Simulation summary

double perovskite OsNiBa2O6, Rb-on-Ba substitution (RbBa), 1 in every 8 substituted by r²SCAN → a-axis length 8.026 Å, mean dopant-site bond length (CN = 12) 2.879 Å, relative change in mean atomic volume -0.348 %
SrPd2Al in Pmmn, (010) surface, 10.3 Å film by HSE06 → computed bandgap energy 0.00 eV
cubic SnInZn in F-43m, No. 216 by SCAN+rVV10 (remark: doubtful: it includes the strain energy of another functional's geometry) → ΔHf 0.05 eV/atom
monoclinic ordered In0.6Ga0.4P in C2, No. 5, Ge-on-P substitution (GeP) (site 1 of 3), 1 in every 15 substituted by r2SCAN+D3(BJ)-ATM → energy of substitution 1.81 eV
orthorhombic RhIr2(0 0 1) slab in Immm, No. 71, 12.1 Å slab by PBEsol → electronic density of states near the Fermi level (within about 0.2 eV) 1.379 states/eV per atom
hexagonal NbCaB4 in P6/mmm, No. 191 by r2SCAN+D3(BJ) → average volume per atom 10.3 Å^3/atom
monoclinic BiKO2 in C2/c, No. 15 by LDA (remark: doubtful: it includes the strain energy of another functional's geometry) → ΔHf -1.64 eV/atom
ZrTaC2 in P4/nmm, (101) surface, 9.1 Å film by PBEsol → surface energy σ 3.81 J/m2
YRhPtSi2 in Cmme, Zr substituting for Y, 1 in 6 by PBEsol+DMFT → largest long-lived d-shell local moment in the paramagnetic state 0.023 μB, max. instantaneous d moment 1.180 μB
SnSSe in P3m1, P substituting for Se (site 4 of 4), 8.33% P by r2SCAN+D3(BJ) (remark: doubtful: the moment doesn't fit the electron count, so bands are partly filled on this k-mesh) → net magnetic moment of the simulation cell (spin only) 0.751 μB, highest spin magnetic moment among all atomic sites 0.117 μB
rhombohedral WLi2NaO3F3 in R3, No. 146 by r²SCAN → ΔHf -2.79 eV/atom
Co2Pt2NiAl in P4mm, (110) surface, 3.8 Å film by r²SCAN → mean nearest-neighbour (NN) spacing 2.496 Å, film thickness t from the outermost nuclear positions 2.244 Å, minimum nearest-neighbour distance 2.402 Å
hexagonal Al5Co2 in P6_3/mmc, No. 194, Pb-on-Co substitution (PbCo) (12-fold site), 1 in every 8 substituted by LDA (remark: doubtful: it includes the strain energy of another functional's geometry) → energy of substitution 5.09 eV
tetragonal AlPt2 in I4/mmm, No. 139 by r²SCAN → a-axis length 2.849 Å, unit-cell parameter c 10.78 Å
orthorhombic ordered Mg0.4Cd0.6S in Imm2, No. 44, neutral Cd-site vacancy (VCd) (site 1 of 2), relative to the pure elements, supercell of 30 atoms by r²SCAN → defect formation energy 4.78 eV
cubic TaSr15O16 in Im-3m, No. 229 by WC → computed widest band gap in the vicinity of the Fermi level 2.890 eV, computed energy gap between occupied and unoccupied states 0.000 eV
RbCdInI6 in P312 by MGGAC → hole effective mass (harmonic mean over directions) 1.347 m_0
monoclinic aluminum niobate (AlNbO4) in P2/c, No. 13, (0 0 1) slab, 7.3 Å slab by MACE-MPA-0+D3(BJ) (machine-learned potential) → surface energy σ 1.49 J/m2
PbTe, (11-20) film, about 11 Å thick by optB86b-vdW → WF 4.42 eV
monoclinic Nb2ZrTe6 in C2/m, No. 12, two-dimensional structure, number of layers: 1 by HSEsol (remark: doubtful: the cells may differ in a second way, such as a distortion that only some of them made, so their differences needn't come from the stated change) → electronic density of states near the Fermi level (within about 0.2 eV) 0.567 states/eV per atom
tetragonal AuPdPtTi in I-4m2, No. 119 by PBEsol → electronic density of states near the Fermi level (within about 0.2 eV) 0.392 states/eV per atom, mean Fermi speed 4.819 10⁵ m/s, GH 87.79 GPa, E_VRH 232.2 GPa, elastic constant C11 281.5 GPa, elastic constant C12 189.9 GPa
orthorhombic MoW2SnS8 in Pmm2, No. 25, Ta-on-W substitution (TaW) (site 1 of 2), 1 in every 4 substituted by r2SCAN+D3(BJ) → electronic density of states near the Fermi level (within about 0.4 eV) 0.271 states/eV per atom
rhombohedral Ir2Nb3Ti3 in R32, No. 155, neutral Ir antisite on the Ti site (IrTi), supercell of 32 atoms by PBEsol → electronic density of states near the Fermi level (within about 0.4 eV) 0.811 states/eV per atom
tetragonal Ir2TaZr5 in P-4m2, No. 115 by r²SCAN → ρ 11.03 g/cm^3, mean nearest-neighbour (NN) spacing 2.729 Å, a-axis length 5.373 Å, unit-cell parameter c 5.327 Å, mean Zr–neighbor distance (14 nearest neighbors) 3.115 Å, mean Ta–neighbor distance (14 nearest neighbors) 3.105 Å
Ga2Co4Mn2C, film with its surfaces parallel to the (101) planes, slab thickness of about 8 Å, indexed in the ordered cell, Co atoms nearest the surface replaced with Fe by r²SCAN → net magnetic moment μ 1.51 μ_B/atom
RhNi2Al3 in P4/mmm, Ag substituting for Ni, 1 in 8 by r2SCAN+rVV10 → energy of substitution 1.68 eV
monoclinic Zn4Au2Zr3(0 0 1) slab in C2/m, No. 12, 21.0 Å slab by HSE06 (remark: doubtful: it includes the strain energy of another functional's geometry) → surface energy σ 1.42 J/m2
Ag3VTe4 in Pmn21 by HSE06 → computed widest band gap in the vicinity of the Fermi level 0.651 eV, computed energy gap between occupied and unoccupied states 0.651 eV
triclinic Cu2GeSTeSe in P1, No. 1 by PBEsol → average volume per atom 21.7 Å^3/atom
tetragonal MnVZr2Ge2 in P-4m2, No. 115, Cr-on-Mn substitution (Cr_{Mn}), 1 in every 4 substituted by SevenNet-l3i5 (machine-learned potential) → energy of substitution 0.26 eV
CsCl-type RuSi in Pm-3m, Pt substituting for Ru, 1 in 16 by PBEsol (remark: doubtful) → electronic density of states near the Fermi level (within about 0.4 eV) 0.343 states/eV per atom
PtCuZn3Sn2 in P63/mmc, Pb substituting for Sn, 1 in 12 by HSE06 → electronic density of states near the Fermi level (within about 0.4 eV) 0.221 states/eV per atom